DFT results

Within HSE06, Ca1 Ir4 Zn8 in I4/mmm, tetragonal is found to have an energy of formation of -0.4 eV per atom.
Within PBEsol, La3RhZn3Ge2 in P-62m is found to have an energy of formation of -0.7 eV per atom.
Ge1 In4 S2 Si1 Te4 in Amm2, orthorhombic was studied in TM (remark: doubtful: it includes the strain energy of another functional's geometry), where its energy of formation equals -0.2 eV per atom.
Ni2 Sc1 Zr1 in Fm3̄m, cubic was studied in OFR2 (remark: doubtful: it includes the strain energy of another functional's geometry), where its energy of formation equals -0.4 eV per atom.
Rh1 Ru5 Ta6 in C2/m, monoclinic was studied in PBEsol, where its energy of formation equals -0.4 eV per atom.
Within MACE-MPA-0 (machine-learned potential), Ni5 Pd1 Se4 Te4 in Imm2, orthorhombic is found to have an energy of formation of -0.3 eV per atom.
Cr2 Gd1 Si2 in I4/mmm, tetragonal was studied in HSE06 (remark: doubtful: it includes the strain energy of another functional's geometry), where its energy of formation equals -0.2 eV per atom.
B1 Ge1 Mn6 Si1 in P6̄, hexagonal was studied in SOGGA, where its energy of formation equals -0.3 eV per atom.